{"formula": "thermal ALD of NiAl on Al/Ni-terminated NiAl(110) from Ni(EtCp)2, then AlCl3, then H2", "case": "doses: 10 Pa for 2 s then 100 Pa for 10 s then 100 Pa for 10 s, with 5 s purges", "xc": "a mean-field microkinetic model on RPBE//rev-vdW-DF2 (worse than guessing on published processes)", "remark": "this model missed its lab check; growth from the precursor alone may be false; the model has no sink for the precursor's carbon, so any that stays limits growth; no growth of NiAl; that may be false, as this functional puts deposition too far uphill", "net growth per cycle of aluminum at a deposition temperature of 100 °C [atoms/nm²]": 0.00, "net growth per cycle of nickel at a deposition temperature of 100 °C [atoms/nm²]": 0.00, "net growth per cycle of aluminum at a deposition temperature of 200 °C [atoms/nm²]": 0.00, "net growth per cycle of nickel at a deposition temperature of 200 °C [atoms/nm²]": 0.00, "net growth per cycle of aluminum at a deposition temperature of 300 °C [atoms/nm²]": 0.00, "net growth per cycle of nickel at a deposition temperature of 300 °C [atoms/nm²]": 0.00}
{"formula": "thermal ALD of RhAl on Al/Rh-terminated RhAl(110) from Rh(Me-amd)(CO)2, then AlH(CH3)2", "case": "doses: 10 Pa for 2 s then 100 Pa for 10 s, with 5 s purges, Me-amd: N,N'-dimethylacetamidinate", "xc": "a mean-field microkinetic model on r2SCAN+rVV10//rev-vdW-DF2 (worse than guessing on published processes)", "remark": "this model missed its lab check; growth from the precursor alone may be false; the precursor already loosens a ligand as it lands; the model has no sink for the precursor's carbon, so any that stays limits growth; unlimited, CVD-like growth from an endless supply of gas, off the film's composition, with solid C favoured", "net growth per cycle of aluminum at a deposition temperature of 400 °C [atoms/nm²]": 330, "net growth per cycle of rhodium at a deposition temperature of 400 °C [atoms/nm²]": 120000}
{"formula": "thermal ALD of RuAl on Al-terminated RuAl(100) from RuF5, then Al(CH3)2Cl, then H2", "case": "doses: 10 Pa for 2 s then 100 Pa for 10 s then 100 Pa for 10 s, with 5 s purges", "xc": "a mean-field microkinetic model on r2SCAN+rVV10//rev-vdW-DF2 (worse than guessing on published processes)", "remark": "this model missed its lab check; saturation is unsure, as dense layers rebuild the surface; no growth of RuAl, with solid AlF3 favoured; that may be false, as this functional puts deposition too far uphill", "net growth per cycle of aluminum at a deposition temperature of 200 °C [atoms/nm²]": 0.00, "net growth per cycle of ruthenium at a deposition temperature of 200 °C [atoms/nm²]": 0.00}
{"formula": "thermal ALD of CoAl on Al/Co-terminated CoAl(110) from Co(EtCp)2, then AlI3, then H2", "case": "doses: 10 Pa for 2 s then 100 Pa for 10 s then 100 Pa for 10 s, with 5 s purges", "xc": "a mean-field microkinetic model on rev-vdW-DF2 (worse than guessing on published processes)", "remark": "this model missed its lab check; the model has no sink for the precursor's carbon, so any that stays limits growth; no growth of CoAl; that may be false, as this functional puts deposition too far uphill", "net growth per cycle of aluminum at a deposition temperature of 100 °C [atoms/nm²]": 0.00, "net growth per cycle of cobalt at a deposition temperature of 100 °C [atoms/nm²]": 0.00, "net growth per cycle of aluminum at a deposition temperature of 200 °C [atoms/nm²]": 0.00, "net growth per cycle of cobalt at a deposition temperature of 200 °C [atoms/nm²]": 0.00, "net growth per cycle of aluminum at a deposition temperature of 300 °C [atoms/nm²]": 0.00, "net growth per cycle of cobalt at a deposition temperature of 300 °C [atoms/nm²]": 0.00}
{"formula": "thermal ALD of Al₃Ta on Al-terminated Al₃Ta(110) using Ta(CH₃O)₅, AlI₃ and H₂ in sequence", "case": "doses: 10 Pa for 2 s then 100 Pa for 10 s then 100 Pa for 10 s, with 5 s purges", "xc": "a mean-field microkinetic model on optB88-vdW//rev-vdW-DF2 (worse than guessing on published processes)", "remark": "this model missed its lab check; the model has no sink for the precursor's carbon, so any that stays limits growth; saturation is unsure, as dense layers rebuild the surface; no growth of Al3Ta, with solid TaC favoured; that may be false, as this functional puts deposition too far uphill; not yet steady", "net growth per cycle of aluminum at a deposition temperature of 100 °C [atoms/nm²]": -0.022, "net growth per cycle of tantalum at a deposition temperature of 100 °C [atoms/nm²]": 0.014, "net growth per cycle of aluminum at a deposition temperature of 200 °C [atoms/nm²]": 0.00, "net growth per cycle of tantalum at a deposition temperature of 200 °C [atoms/nm²]": 0.086}
{"formula": "thermal ALD of CuAl2 on Al-terminated θ-CuAl2(001) from [CuCl]3, then Al(CH3)3, then H2", "case": "doses: 10 Pa for 2 s then 100 Pa for 10 s then 100 Pa for 10 s, with 5 s purges", "xc": "a mean-field microkinetic model on RPBE//rev-vdW-DF2 (worse than guessing on published processes)", "remark": "this model missed its lab check; growth from the precursor alone may be false; saturation is unsure, as dense layers rebuild the surface; self-limited growth, off the film's composition", "net growth per cycle of aluminum at a deposition temperature of 100 °C [atoms/nm²]": 0.00, "net growth per cycle of copper at a deposition temperature of 100 °C [atoms/nm²]": 8.3, "net growth per cycle of aluminum at a deposition temperature of 200 °C [atoms/nm²]": 0.00, "net growth per cycle of copper at a deposition temperature of 200 °C [atoms/nm²]": 3.6}
{"formula": "thermal ALD of Al3Ti on Al-terminated Al3Ti(110) from Ti(N(CH3)2)3Cp, then Al(C2H5)3", "case": "doses: 10 Pa for 2 s then 100 Pa for 10 s, with 5 s purges", "xc": "a mean-field microkinetic model on r2SCAN+rVV10//rev-vdW-DF2 (worse than guessing on published processes)", "remark": "this model missed its lab check; the model has no sink for the precursor's carbon, so any that stays limits growth; saturation is unsure, as dense layers rebuild the surface; no growth of Al3Ti, with solid TiC favoured; that may be false, as this functional puts deposition too far uphill", "net growth per cycle of aluminum at a deposition temperature of 100 °C [atoms/nm²]": 0.00, "net growth per cycle of titanium at a deposition temperature of 100 °C [atoms/nm²]": 0.00, "net growth per cycle of aluminum at a deposition temperature of 200 °C [atoms/nm²]": 0.00, "net growth per cycle of titanium at a deposition temperature of 200 °C [atoms/nm²]": 0.00, "net growth per cycle of aluminum at a deposition temperature of 300 °C [atoms/nm²]": 0.00, "net growth per cycle of titanium at a deposition temperature of 300 °C [atoms/nm²]": 0.00}
{"formula": "TiAl thermal ALD recipe (substrate: Al-terminated γ-TiAl(110), pulse order: Ti(CH₃)Cl₃, Al(CH₃)₃, H₂)", "case": "doses: 10 Pa for 2 s then 100 Pa for 10 s then 100 Pa for 10 s, with 5 s purges", "xc": "a mean-field microkinetic model on RPBE//rev-vdW-DF2 (worse than guessing on published processes)", "remark": "this model missed its lab check; growth from the precursor alone may be false; the model has no sink for the precursor's carbon, so any that stays limits growth; saturation is unsure, as dense layers rebuild the surface; no growth of TiAl, with solid TiC favoured; that may be false, as this functional puts deposition too far uphill; the precursor alone deposits more if its residues can form a compound", "net growth per cycle of aluminum at a deposition temperature of 100 °C [atoms/nm²]": 0.00, "net growth per cycle of titanium at a deposition temperature of 100 °C [atoms/nm²]": 0.00}